At the r2SCAN meta-GGA level, Ca2Pt3CuGa4 (space group P-4m2) shows a lattice constant a of 4.192 Å and a unit cell dimension c of 10.53 Å.
At the HSE03 level, hexagonal RuBe2 (space group P63/mmc) shows an average DOS within approximately ±0.4 eV of the Fermi level of 0.517 states/eV per atom.
At the r2SCAN meta-GGA level, monoclinic V5Ti (space group C2/m) shows an average DOS within approximately ±0.4 eV of the Fermi level of 1.587 states/eV per atom.
According to rVV10, rhombohedral Hf4Te3SeH4I4 (space group R3m) has an average volume per atom of 22.8 Å³/atom.
At the SCAN+rVV10 level, La substituting for Y (6-fold site) in hexagonal Ga2Co3Y (space group P6/mmm) (1 in 6) shows an average DOS within approximately ±0.4 eV of the Fermi level of 0.641 states/eV per atom, a spin polarisation of the electronic states near the Fermi level of -33.42 %, a net spin magnetic moment per cell of 20.09 Bohr magnetons and a largest local spin magnetic moment μ_spin of 1.708 Bohr magnetons.
At the r2SCAN+D3(BJ) level, TaW3S3Se5 (space group P1) shows an average DOS within approximately ±0.4 eV of the Fermi level of 0.280 states/eV per atom.
According to MN15-L, Rh substituting for Cu in Cu2ZnSnSe4 (space group I-42m) (25% Rh) has a calculated E_gap (HOMO-LUMO) of 0.000 eV.
At the HSE06 hybrid DFT level, a neutral F interstitial in orthorhombic Cs2As3 (space group Fmmm) (30-atom cell, Cs-rich) (remark: doubtful: it includes the strain energy of another functional's geometry) shows a defect formation energy of -3.13 eV.